Computed values

DFT-HSE06 predicts that As1 Lu1 S1 in Pnma, orthorhombic has a theoretical Eg of 0.00 eV.